r2SCAN on HSE06 geometries gives a complex of a Si dopant on a Ge site and a Ge vacancy (Si_Ge–V_Ge) in argutite (GeO2) (charge -3, spin 1/2, about C1 symmetry, nucleus: Ge with 6 O at 1.85 to 1.96 Å, 3.66 Å from the atom with the most spin) a nuclear quadrupole coupling constant C_Q of ⁷³Ge of -23.9 MHz and an integrated spin magnetization in the atom's Voronoi volume of -0.001 electrons.